1. B2 NiSi [Pm-3m]: DFT-PBE density of states within about 0.2 eV of the Fermi energy 0.277 states/eV per atom, average v$_F$ 7.070 10⁵ m/s
2. NbMoN2 [P-3m1], -1% uniaxial strain along [0001]: TPSS density of states within about 0.2 eV of the Fermi energy 0.380 states/eV per atom
3. SrNi$_2$As$_2$ [I4/mmm]: revPBE density of states within about 0.2 eV of the Fermi energy 0.541 states/eV per atom
4. LaTiGe$_3$ [P6$_3$/mmc]: DFT-PBEsol density of states within about 0.2 eV of the Fermi energy 0.265 states/eV per atom